AgLiTe (space group Pnma, no. 62) by DFT (r2SCAN) => magnetic moment per atom 0.0 μB per atom
Tl2Si2O7 (space group C2/m, no. 12) by DFT (r2SCAN) => magnetic moment per atom 0.0 μB per atom